Formula; Space group; Case; Functional; Remark; Result
amorphous In-Ga-Zn oxide (In:Ga:Zn = 1:4:1); -; "O atom (bonded to 3 Ga; 2.90 Å from the defect) at an O vacancy holding one H (charge +1; as H on metal; the missing O was bonded to 1 In, 1 Ga and 1 Zn; nearest metals Ga at 2.1 Å, Zn at 2.1 Å, In at 2.7 Å, Ga at 2.7 Å and Zn at 3.1 Å)"; DFT-r2SCAN; "such values missed their lab check; a learned potential made the glass; the sign means little, as η is near 1"; "quadrupole coupling C_Q of ¹⁷O 4.06 MHz; field-gradient asymmetry η 0.90"
surface step SiH3N(CH3)2* → N(CH3)2* + SiH3* on Si-terminated tetragonal MoSi2(112) with a preadsorbed C6H6 coverage of 1.8 nm⁻²; -; slab area 1.65 × 10⁻¹⁴ cm² per cell; RPBE//rev-vdW-DF2; "the barrier may be too high, as the path starts above the reactants' lowest state; the surface itself rearranges; the clean surface's cell may differ in width"; energy of the transition state less that on the clean surface, both relative to the gas 1.59 eV
Hf(CH3O)(MeCp) adsorbed on Si-terminated HfSi(210) (axes b < c < a); -; -; rev-vdW-DF2; -; "shortest bond from adsorbate Hf to surface Si 2.59 Å; shortest bond from adsorbate Hf to surface Hf 3.11 Å; shortest bond from adsorbate O to surface Hf 2.18 Å; longest Hf-C bond length within the adsorbate 2.52 Å; longest C-C bond length within the adsorbate 1.50 Å; Hf-O bond length within the adsorbate 2.06 Å"
LaF3(0001); -; reaction La(OH)3* → La vacancy + La(OH)3(g) at a top La atom (originally bonded to 9 F), 1.33 nm² cell; RPBE//r2SCAN+rVV10; not checked against measurements; desorption energy of the etch product 3.14 eV
reconstructed bare β-Si3N4(0001); -; one impact of a neutral 25 eV N atom, normal impact, 0.1 Å off the highest Si site, straight-line path 0.10 Å from an Si 0.6 Å beneath the top and 1.66 Å from an N at the top, slab temperature 0 K, depth zero at the host's top atom, positive beneath and negative above it; r2SCAN molecular dynamics; one trajectory, not a mean; "kinetic energy of the slab (at 26.6 fs) 12.14 eV; kinetic energy of the slab (at 36.4 fs) 5.96 eV; kinetic energy of the slab (at 45.6 fs) 4.60 eV; kinetic energy of the slab (at 85.8 fs) 6.50 eV; kinetic energy of the slab (at 208.7 fs) 6.36 eV"
monoclinic HfO2; P21/c; vanadium (V, which isn't a vacancy) on Hf's site, charge -1, spin 1, about C1 symmetry, nucleus: Hf with 7 O at 2.07 to 2.26 Å, 3.39 Å from the atom with the most spin, mean of 2 alike; DFT-HSE06; -; "net spin on the atom (in its Voronoi cell) 0.002 electrons; net d spin on the atom (in its PAW sphere) 0.002 electrons"
non-crystalline Ga-Zn oxide of metal composition Ga:Zn = 1:5; -; "O atom (bonded to 4 Zn; 3.35 Å from the defect) at an O vacancy (charge +2; the missing O was bonded to 1 Ga and 2 Zn; nearest metals Ga at 1.8 Å, Zn at 2.1 Å, Zn at 2.5 Å, Zn at 3.2 Å and Zn at 3.6 Å)"; LAK on r2SCAN geometries; "such values missed their lab check; a learned potential made the glass"; quadrupole coupling C_Q of ¹⁷O 2.49 MHz
hydroxyl-terminated bixbyite In2O3(111) with 3.4 bridging OH groups per square nanometer; -; "N atom (in C4H13N2OSn; bonded to 2 C and Sn; accepting an H bond from O) of the adsorbed product of the step O-Sn(NMe2)3* + H2O → O-Sn(NMe2)2(OH)* + HNMe2 (earlier: Sn(NMe2)4 binds at O-H and loses NMe2 as HNMe2), coverage = 0.56/nm2"; PBEsol ΔSCF on r2SCAN+rVV10 geometries; "not checked against measurements; the product may have lower forms"; core-level N 1s binding-energy shift (relative to N bonded to 2 C and Sn in gaseous Sn(NMe2)4) -0.67 eV
Ge at the Σ5 (310)[001] symmetric tilt grain boundary in fcc Ir; -; one solute atom per 0.94 nm²; RPBE; only its sign in r2SCAN was checked against measurements; Rice-Wang change in the work of separation per solute atom (negative if embrittling) (solute left where the cleavage finds it) -0.55 eV
Al(CH3)Cl2* dissociation to Al(CH3)Cl* + Cl* at the (100) surface of rhodium; -; -; harmonic transition-state theory on rev-vdW-DF2; this method missed its lab check on barriers; "log10 of the forward rate constant in s⁻¹ (200 °C) 11.8; log10 of the forward rate constant in s⁻¹ (300 °C) 11.9; log10 of the forward rate constant in s⁻¹ (400 °C) 12.0; log10 of the backward rate constant in s⁻¹ (300 °C, per site at unit coverages) 8.2; log10 of the reaction probability per collision from the gas (300 °C) 0.0"
hydroxylated wurtzite ZnO(0001) (5.6 bridging OH/nm²); -; "surface O atom (bonded to H and 2 Zn; 0.2 Å above the adsorbate-free surface's top heavy atom) beside intact adsorbed EtSH, coverage = 0.92/nm2"; r2SCAN ΔSCF on r2SCAN+rVV10 geometries; "its lab check passed, but had no case like this; the slab has an unscreened polarization field; the slab's own field lowers the top's lines by roughly 0.2 eV against the substrate's; at best metastable, as a reacted form is lower; a bond of the surface opens"; "core-level O 1s binding energy (from the vacuum level of the adsorbate-free surface, calibrated to one measured line) 534.32 eV; core-level O 1s binding-energy shift (relative to the substrate's own line) 1.04 eV; initial-state part of the O 1s shift (relative to the substrate's own line) 0.00 eV"
oxygen vacancy (V_O) close to the interface of SnO(001) with amorphous Al2O3; -; 1.7 Å into the amorphous Al2O3 from interface 1, total charge 0, reaction: the O vacancy + H2 → 2 H on its cations; HSE06+D3(BJ); "one path at one site in one model; not checked against measurements"; "forward barrier 0.89 eV; reverse barrier 1.64 eV; reaction energy (final less initial state) -0.75 eV"